First-principles data

With PBEsol on HSE06 geometries, we obtain for the complex formed by a substitutional In impurity and a Si interstitial (In_{Si}–Siᵢ) in Si (charge 0, spin 1/2, about Cs symmetry, nucleus: Si with 6 Si at 2.46 to 2.80 Å and 1 In at 2.52 Å, part of the defect and with the most spin) (remark: probably depends on the cell's size; the isotropic part lacks core polarization) a Fermi-contact hyperfine coupling a for silicon-29 of -18.0 MHz and an anisotropic ²⁹Si hyperfine constant b (A∥ = a + 2b) of -11.2 MHz.